First-principles data

Ta substituting for Al at the Σ3 (111)[1-10] symmetric tilt grain boundary in CsCl-type NiAl (one solute atom per 0.57 nm²) was studied in RPBE (remark: not checked against measurements), where its segregation energy from a substitutional site in bulk NiAl (negative if bound) (most stable site) equals -0.59 eV.